crystal, space group, functional, remark, result, observed
tetragonal K5Sr4Ta5Tc4O27, No. 123, r²SCAN, -, site magnetic moment (max.) 1.36 Bohr magnetons; magnetization 0.00 T; FM stabilisation energy against the most favourable competing order -402 meV per magnetic atom, -
monoclinic CaHfO, No. 8, r²SCAN, -, site magnetic moment (max.) 0.20 Bohr magnetons; magnetization 0.00 T; modulus of the electron spin polarization P(E_F) 0.00 %; FM stabilisation energy against the most favourable competing order -8 meV per magnetic atom, -
triclinic BaLa5Ga3, No. 1, r²SCAN, the magnetic order is undecided, site magnetic moment (max.) 0.17 Bohr magnetons; magnetization 0.05 T; modulus of the electron spin polarization P(E_F) 7 %, -
BaSnRuO5, Pbam, r²SCAN, -, site magnetic moment (max.) 1.09 Bohr magnetons; magnetization 0.00 T; FM stabilisation energy against the most favourable competing order -73 meV per magnetic atom, -
monoclinic MnV11N6H2, No. 6, r²SCAN, the magnetic order is undecided, site magnetic moment (max.) 2.83 Bohr magnetons; magnetization 0.19 T; modulus of the electron spin polarization P(E_F) 14 %; FM stabilisation energy against the most favourable competing order 1 meV per magnetic atom, -
tetragonal Ca6AuO8, No. 139, r²SCAN, -, site magnetic moment (max.) 0.30 Bohr magnetons; magnetization 0.00 T; FM stabilisation energy against the most favourable competing order -7 meV per magnetic atom, -
orthorhombic La2TbTiO6, No. 47, r2SCAN+U, 4f moments left out, site magnetic moment (max.) 0.40 Bohr magnetons; magnetization 0.00 T; FM stabilisation energy against the most favourable competing order -165 meV per magnetic atom, -
hexagonal MnNbP2O6, No. 188, r2SCAN+U+rVV10, the magnetic order is undecided, site magnetic moment (max.) 4.30 Bohr magnetons; magnetization 0.00 T, -
triclinic YMo2N5, No. 2, r²SCAN, the magnetic order is undecided, site magnetic moment (max.) 0.18 Bohr magnetons; magnetization 0.01 T; modulus of the electron spin polarization P(E_F) 37 %; FM stabilisation energy against the most favourable competing order 4 meV per magnetic atom, -
cubic MgCr2Te4, No. 227, HSE06+D3, -, site magnetic moment (max.) 3.21 Bohr magnetons; magnetization 0.38 T; FM stabilisation energy against the most favourable competing order 15 meV per magnetic atom, -
Ba2GaO3, P1, r²SCAN, the magnetic order is undecided, site magnetic moment (max.) 0.09 Bohr magnetons; magnetization 0.05 T, -
CaCu3SnTc3O12, P21/m, r2SCAN+U, the magnetic order is undecided, site magnetic moment (max.) 1.63 Bohr magnetons; magnetization 0.16 T; FM stabilisation energy against the most favourable competing order -160 meV per magnetic atom, -
trigonal Ba2CrRuO6, No. 164, r²SCAN, -, site magnetic moment (max.) 2.16 Bohr magnetons; magnetization 0.00 T; FM stabilisation energy against the most favourable competing order -301 meV per magnetic atom, -
ThCr2GeC, Cmcm, GGA-PBEsol, -, site magnetic moment (max.) 0.78 Bohr magnetons; magnetization 0.00 T; modulus of the electron spin polarization P(E_F) 0.00 %; FM stabilisation energy against the most favourable competing order -7 meV per magnetic atom, -
tetragonal Sc3Ni4Pd8In, No. 139, r²SCAN, -, site magnetic moment (max.) 0.48 Bohr magnetons; magnetization 0.09 T; modulus of the electron spin polarization P(E_F) 67 %; FM stabilisation energy against the most favourable competing order 17 meV per magnetic atom, -
Fe2Ni, I4/mmm, GGA-PBEsol, -, site magnetic moment (max.) 2.38 Bohr magnetons; magnetization 1.91 T; modulus of the electron spin polarization P(E_F) 18 %; FM stabilisation energy against the most favourable competing order 9 meV per magnetic atom, -
trigonal FeSn2Ge, No. 164, r²SCAN, -, site magnetic moment (max.) 2.30 Bohr magnetons; magnetization 0.00 T; modulus of the electron spin polarization P(E_F) 0.00 %; FM stabilisation energy against the most favourable competing order -18 meV per magnetic atom, -
rhombohedral NiMoCl6, No. 148, r2SCAN+U+rVV10, -, site magnetic moment (max.) 1.65 Bohr magnetons; magnetization 0.00 T; FM stabilisation energy against the most favourable competing order -62 meV per magnetic atom, -
tetragonal Cr2CoGa, No. 123, r²SCAN, the magnetic order is undecided, site magnetic moment (max.) 2.78 Bohr magnetons; magnetization 0.02 T; modulus of the electron spin polarization P(E_F) 4 %, Cr2CoGa (phase not stated): saturation magnetisation 0.0528 T (possibly incomplete atomic order)
NiIr2O5, Cm, r2SCAN+U, the magnetic order is undecided, site magnetic moment (max.) 1.62 Bohr magnetons; magnetization 0.00 T; modulus of the electron spin polarization P(E_F) 0.00 %; FM stabilisation energy against the most favourable competing order -3 meV per magnetic atom, -
orthorhombic Sr3RhO5, No. 62, r²SCAN, -, site magnetic moment (max.) 0.52 Bohr magnetons; magnetization 0.00 T; FM stabilisation energy against the most favourable competing order -8 meV per magnetic atom, -
triclinic Sr7Ta4V2O21, No. 1, r²SCAN, -, site magnetic moment (max.) 1.39 Bohr magnetons; FM stabilisation energy against the most favourable competing order -25 meV per magnetic atom, -
monoclinic Cr5ZnN2, No. 12, r²SCAN, -, site magnetic moment (max.) 2.48 Bohr magnetons; magnetization 0.00 T; modulus of the electron spin polarization P(E_F) 0.00 %, -
MnGaB, Imma, r²SCAN, the magnetic order is undecided, site magnetic moment (max.) 2.43 Bohr magnetons; magnetization 0.70 T; modulus of the electron spin polarization P(E_F) 6 %; FM stabilisation energy against the most favourable competing order 1 meV per magnetic atom, -